Calculated properties

With DFT (PBEsol), we obtain for a Mn(Zn) center in zincblende zinc(II) sulfide (F-43m, no. 216) (sublattice concentration 1/16) a substitution energy of 0.8 eV. Calculations on PtCoNi2B4 (Pm) with DFT (r2SCAN) yield a near-Fermi-level density of states (DOS, window half-width ≈ 0.4 eV) of 0.436 states/eV per atom. Experiment gives Na2UO4 (Pbam) a formation enthalpy of -1897.3 kJ/mol (α, 298.15 K, solution calorimetry). With MACE-MPA-0 (machine-learned potential), we obtain for orthorhombic Na2UO4 (sodium monouranate) (Pbam, no. 55) a formation energy from the elements of -2.8 eV per atom. Calculations on hexagonal Zr6MnSi2 (P-62m, no. 189) with PET-OMat-S (machine-learned potential) yield an incompressibility of 112 GPa. Calculations on rhombohedral ordered CoSe1.25S0.75 (R3, no. 146) with DFT (r2SCAN) yield a cell volume per atom of 15 Å^3/atom. Calculations on a monoclinic CrCo5(010) slab (Cm, no. 8) (slab thickness = 4.9 Å) with DFT (PBEsol) yield a workfunction of 4.6 eV. Calculations on a tetragonal BaIn2Te4(101) slab (P4/nbm, no. 125) (slab thickness = 5.4 Å) with hybrid DFT (HSE06) yield a surface energy of 0.2 J/m2. With DFT (r2SCAN), we obtain for a B(Ge) center (site 3 of 3) in tetragonal ordered Sn0.125Ge0.75Si0.125 (I-4, no. 82) (sublattice concentration 1/24) a cell length a of 5.689 Å, a unit-cell parameter c of 11.39 Å, an average of the 4 shortest interatomic distances from the doping site of 2.135 Å and a change in cell volume per atom of -3.134 %. With mBEEF, we obtain for monoclinic Sc5AsSe5 (C2/m, no. 12) (remark: doubtful: it includes the strain energy of another functional's geometry) a formation energy from the elements of -1.8 eV per atom. With DFT (r2SCAN), we obtain for trigonal CoAl3 (P-3m1, no. 164) a near-Fermi-level density of states (DOS, window half-width ≈ 0.4 eV) of 0.472 states/eV per atom, a spin polarization ratio near the Fermi energy of -26.78 % and a max. atomic spin moment m_s of 1.019 μB. Calculations on a gamma-zirconium monohydride(101) slab (slab thickness = 10.8 Å) with PET-MAD-S 1.6 (machine-learned potential) yield a surface energy of 1.6 J/m2. With r2SCAN+rVV10, we obtain for an orthorhombic Fe2GeO5(001) slab (Cmcm, no. 63) (slab thickness = 14.2 Å) a max. atomic spin moment m_s of 4.001 μB. With DFT (PBEsol), we obtain for a neutral V(Ta) center in monoclinic ordered Ta0.4Nb0.6Ru (P2/m, no. 10) (30-atom supercell, referenced to the pure elements) a formation energy E_f of 3.3 eV. With HSE12, we obtain for hexagonal ordered W0.5Mo0.5S0.5Se1.5 (P-6m2, no. 187) a calculated width of the largest electronic gap close to E_F of 1.159 eV and a calculated energy separation between the highest filled and lowest empty states of 1.159 eV. Calculations on a neutral Ba(i) center in trigonal ordered Ba0.5Sr0.5PdGa (P-3m1, no. 164) (periodic cell with 24 atoms) with vdW-DF-C09 yield a near-Fermi-level density of states (DOS, window half-width ≈ 0.4 eV) of 0.631 states/eV per atom. With PET-OMAD-S+D3(BJ) (machine-learned potential), we obtain for monoclinic ordered In0.5Ga0.5Te0.25Se0.5S0.25 (Pm, no. 6) an incompressibility of 34 GPa. Calculations on monoclinic Pt3Zn2O8 (C2/m, no. 12) with DFT (r2SCAN) yield a direction-averaged hole mass m_h (harmonic mean) of 1.569 mₑ. Calculations on a Br(Se) center (site 2 of 4) in trigonal In2GaSe2S (P3m1, no. 156) (sublattice concentration 1/16) with HSE06+D3(BJ) (remark: doubtful) yield a calculated width of the largest electronic gap close to E_F of 0.696 eV, a total magnetic moment per cell of 0.500 μB and a max. atomic spin moment m_s of 0.031 μB. With PET-OMAD-S (machine-learned potential), we obtain for monoclinic Ba4Sr2N3H3 (C2/m, no. 12) a Hill shear modulus of 19.77 GPa, a VRH-averaged elastic modulus E of 49.53 GPa, a maximum phonon frequency at Γ (simulation cell) of 724.2 cm⁻¹, a mixing energy relative to Ba2NH and Sr2NH in the P-3m1 structure of 3.863 meV per atom, a ν_H of 0.253 and a longitudinal wave velocity of the polycrystalline aggregate of 3.450 km/s. With DFT (r2SCAN), we obtain for a neutral As vacancy in Sc3As2Te (P63/mmc) (48-atom cell) a near-Fermi-level density of states (DOS, window half-width ≈ 0.4 eV) of 0.367 states/eV per atom. With hybrid DFT (HSE06), we obtain for a rhombohedral KNCO(11-20) slab (R3m, no. 160) (slab thickness = 6.2 Å) a surface energy of 0.2 J/m2. With HISS, we obtain for the (010) surface of Sc2V2O7 (C2/m) (8.9 Å film) an electron affinity (EA) of 2.2 eV. Calculations on a hexagonal Ag3Zn3Al(0001) slab (P63/m, no. 176) (slab thickness = 4.4 Å) with hybrid DFT (HSE06) yield a calculated VBM–CBM gap of 0.0 eV. With DFT (PBEsol), we obtain for Ag2La4HgSn (Pmmm) a formation energy from the elements of -0.5 eV per atom.